With DFT (r2SCAN), we obtain for ScTaO4 in Cmc21 (at 10 GPa) a longest Sc–neighbour distance in the first coordination sphere of 2.426 Å and a volume strain εV of -7.553 %.
With DFT (PBE), we obtain for Sc2PbS4 in Pnma (under uniaxial strain of +1% in the [001] direction) a longest Sc–neighbour distance in the first coordination sphere of 2.664 Å and an average transverse strain of -0.335 %.